Computed values

BiInAu (C2/m, #12), point defect As(Bi), on 1 of 8 sublattice sites by DFT-PBEsol -> substitution energy 0.5 eV
Ti3Ni (Pm-3n), Hf substituting for Ti, 1 in 24 by PET-OMat-S (machine-learned potential) -> substitution energy 0.3 eV
TlScGeBr6 (P312, #149), point defect In(Tl), on 1 of 6 sublattice sites by vdW-DF3-opt2 (remark: doubtful: it includes the strain energy of another functional's geometry) -> substitution energy 0.3 eV
Sc4SiTe3 (I4/mmm, #139), point defect Sb(Si), on 1 of 4 sublattice sites by DFT-r2SCAN -> substitution energy -0.9 eV
beta-MoMgO4, point defect Ni(Mo) (site 2 of 2), on 1 of 4 sublattice sites by r2SCAN+rVV10 (remark: doubtful: it includes the strain energy of another functional's geometry) -> substitution energy 9.9 eV
Sc2MoSi2 (P4/mbm), Ta substituting for Sc, 1 in 12 by DFT (LDA) (remark: doubtful: it includes the strain energy of another functional's geometry) -> substitution energy 0.1 eV
IrTa (Pmma, #51), point defect As(Ir) (site 1 of 2), on 1 of 12 sublattice sites by MS-PBEl (remark: doubtful: it includes the strain energy of another functional's geometry) -> substitution energy 1.4 eV
YSc2Al3N6 (P-3m1), S substituting for N (next to 6 Al), 1 in 24 by DFT-HSE06 (remark: doubtful: it includes the strain energy of another functional's geometry) -> substitution energy 1.2 eV
beta-Ga2Se3 (Cc), Ir substituting for Ga (site 1 of 2), 1 in 12 by r2SCAN+rVV10 (remark: doubtful: it includes the strain energy of another functional's geometry) -> substitution energy 3.3 eV
ZnHgMgTe3 (Cm, #8), point defect Cu(Hg), on 1 of 6 sublattice sites by PET-MAD-S 1.6 (machine-learned potential) -> substitution energy 0.4 eV
ScPd5Si (P4/mmm), In substituting for Si, 1 in 4 by DFT-r2SCAN -> substitution energy 1.9 eV
vacancy-ordered double perovskite Cs2TeBr6, point defect S(Br), on 1 of 24 sublattice sites by DFT-HSE06 -> substitution energy 2.4 eV
Ruddlesden-Popper SnBa2O4 (I4/mmm, #139), point defect Au(Sn), on 1 of 5 sublattice sites by r2SCAN+D3(BJ)-ATM -> substitution energy 6.3 eV
hexagonal InYO3 (P63cm, #185), point defect W(Y) (site 2 of 2), on 1 of 6 sublattice sites by DFT-r2SCAN (remark: doubtful) -> substitution energy 7.5 eV
X1-Lu2SiO5, point defect Ge(Si), on 1 of 4 sublattice sites by SevenNet-0 (machine-learned potential) -> substitution energy 3.5 eV
orthorhombic perovskite NbKO3, point defect Ta(Nb), on 1 of 8 sublattice sites by DFT-HSE06 -> substitution energy -0.7 eV